Calculated properties

a 2-atom Nb cluster on graphene, unreacted with the surface; DFT-PBEsol (remark: the same calculation in r2SCAN+rVV10 missed its lab check); relative energy of the upright or heaped isomer with respect to the flat-lying isomer: 0.59 eV
monoclinic ZrO2 in P21/c, Cr on Zr's site, charge -1, spin 3/2, about C1 symmetry, nucleus: Zr with 7 O at 2.05 to 2.31 Å, 3.3 Å from the atom with the most spin; r²SCAN on HSE06 geometries (remark: hardly checked against measurements for such a metal; the isotropic part lacks core polarization; in a test radical the isotropic part was over 25% off the all-electron value); Zr-91 spin-dipolar hyperfine constant A_dip (A∥ = A_iso + 2A_dip): -0.32 MHz